At the HSE level, Ir5Al (P4/mmm) (remark: without LO-TO splitting) shows a maximum zone-center phonon frequency (no LO-TO splitting) of 365 cm⁻¹.